DFT results

| Crystal | Case | Functional | Remark | Closest boron–oxygen distance, charge state +5 [Å] | Magnitude of the B displacement from its lattice site for defect charge +5 [Å] | Closest boron–oxygen distance, charge state +2 [Å] | Magnitude of the B displacement from its lattice site for defect charge +2 [Å] | Closest boron–cerium distance, charge state -3 [Å] | Magnitude of the B displacement from its lattice site for defect charge -3 [Å] |
|---|---|---|---|---|---|---|---|---|---|
| ceria (CeO$_2$) | oxygen-site boron (B$_{O}$) | DD-RSH-CAM | this charge state isn't settled | 1.36 | 1.47 | 1.36 | 0.98 | 2.31 | 0.00 |